Task: estimate the r²SCAN result for the (0001) facet of CoMn$_3$Si$_4$ (R3).
Answer: γ$_{surf}$ 2.0 J m-2

Q: What does r²SCAN+rVV10 give for the (112) surface of beta-TaON (P21/c)?
A: The γ$_{surf}$ is 2.0 J m-2.

Task: estimate the r²SCAN result for the (111) facet of WTi$_2$B$_2$ (P4/mbm).
Answer: γ$_{surf}$ 3.3 J m-2

Q: What does r²SCAN give for the (01$\bar{1}$2) facet of berlinite AlPO$_4$?
A: The γ$_{surf}$ is 1.0 J m-2.

Q: What does r²SCAN give for the (101) facet of TiHfO$_4$ (P2$_1$2$_1$2)?
A: The γ$_{surf}$ is 1.2 J m-2.

Q: What does r²SCAN give for the (221) facet of Ir$_5$Mn$_3$ (Cmmm)?
A: The γ$_{surf}$ is 2.3 J m-2.

Q: What does r²SCAN+rVV10 give for the (110) facet of Pd$_2$Mo (Immm)?
A: The γ$_{surf}$ is 2.3 J m-2.

Task: estimate the r²SCAN result for the (001) surface of Li5ReO5 (C2/m) (remark: may be polar).
Answer: γ$_{surf}$ 0.8 J m-2